Calculated properties

ZrTi3CrMn3Fe4 (Cm), (010) surface | r²SCAN | γ_surf: 2.22 J/m2
LaPd6Si3 (Pmma, #51) | r²SCAN | atomic volume: 16.4 Å³/atom
Th4Ir7Cu (R-3m, #166), (01-15) surface plane | r²SCAN (remark: perhaps lowered by a distortion) | γ_surf: 1.75 J/m2
NiMoO3 (Pm) | r2SCAN+U | formation energy per atom: -1.64 eV atom⁻¹
MnCu4C2S2 (P-1, #2) | r2SCAN+rVV10 | calculated density: 5.08 g/cm3 | E_compound − E_competing phases: 87 meV/atom | cohesive energy Ec: 4.85 eV atom⁻¹ | DOS(EF): 0.13 per eV per atom
ZrRu2O6 (P4_2/mnm, #136) | r²SCAN | formation energy per atom: -1.95 eV atom⁻¹
Sr3PtN2S2 (P4/mmm, #123) | r²SCAN | formation energy per atom: -1.32 eV atom⁻¹
Nb3CrZn2C (Fd-3m, #227) | GGA-PBEsol | shear modulus: 116 GPa | Young's modulus of elasticity: 287 GPa
niobium dioxide fluoride (NbO2F) (Imma, #74) | r²SCAN | shear modulus: 81 GPa | Young's modulus of elasticity: 211 GPa
Sc6Fe16Si7 (I4/mmm, #139) | r²SCAN | shear modulus: 58 GPa | Young's modulus of elasticity: 150 GPa
SnMoO3 (P2_1/c, #14) | r2SCAN+rVV10 | computed Eg: 0.00 eV
Ba3FeTiN4 (Cmce, #64) | r²SCAN | net magnetization: 0.00 Bohr magnetons per atom
PdCrSe3 (P-31m, #162) | r2SCAN+rVV10 | largest atomic magnetic moment: 2.80 μ_B | saturation magnetisation μ_0M_s: 0.00 T | absolute DOS spin polarization at EF: 0.00 % | ferromagnetic stabilization energy relative to the lowest competing magnetic order: -7 meV per magnetic atom
yttrium oxide carbodiimide (Y2O2(CN2)) (Immm, #71), (010) surface plane | r²SCAN | γ_surf: 0.67 J/m2
CoPt2Te4 (C2/m, #12) | r2SCAN+rVV10 | formation energy per atom: -0.24 eV atom⁻¹
LaGa2P3 (Imm2) | r2SCAN+rVV10 | computed Eg: 0.00 eV
NbIn5Al (Cmcm) | r²SCAN | computed Eg: 0.00 eV
MoNiSi (Pnma, #62) | r²SCAN | atomic volume: 12.6 Å³/atom
NaBiAlOsO6 (R3, #146) | HSE | computed Eg (direct): 2.38 eV | calculated density: 8.20 g/cm3 | E_compound − E_competing phases: 67 meV/atom
Ca4SnBi4 (Fd-3m, #227) | r²SCAN | net magnetization: 0.00 Bohr magnetons per atom
tetragonal LaBiOS2, (001) surface plane | r2SCAN+rVV10 | ionisation energy: 5.31 eV
MoB2O6 (P1, #1) | r²SCAN | shear modulus: 24 GPa | Young's modulus of elasticity: 58 GPa
PtSnO4(CO2) (P63mc) | r2SCAN+rVV10 | formation energy per atom: -1.19 eV atom⁻¹
Sb2PoTe2 (R-3m) | r2SCAN+rVV10 | shear modulus: 20 GPa | Young's modulus of elasticity: 50 GPa
Si2B11P (Cm), (10-1) surface | r²SCAN (remark: may be polar) | γ_surf: 2.79 J/m2
CuGaAl2O5 (C2/m) | r²SCAN | formation energy per atom: -2.47 eV atom⁻¹
ZrWN2 (Pnma, #62), (011) surface plane | r²SCAN | γ_surf: 2.04 J/m2
CuHgO2 (P4_12_12, #92) | HSE | mean AM spin splitting at the HSE06 level: 0.047 eV
TiV2O6 (C2/m, #12) | r2SCAN+U (remark: the magnetic order is undecided) | largest atomic magnetic moment: 0.86 μ_B | saturation magnetisation μ_0M_s: 0.22 T | ferromagnetic stabilization energy relative to the lowest competing magnetic order: 1 meV per magnetic atom
Tc3CN (P6_3mc, #186) | r²SCAN | calculated density: 9.99 g/cm3 | E_compound − E_competing phases: 106 meV/atom | cohesive energy Ec: 6.29 eV atom⁻¹ | DOS(EF): 0.45 per eV per atom
rubidium iron tetrafluoride (RbFeF4) (Pmmn, #59) | r2SCAN+U | calculated density: 3.94 g/cm3 | E_compound − E_competing phases: -10 meV/atom
Ba3Mn2As2Te2 (I4/mmm) | HSE | atomic volume: 30.2 Å³/atom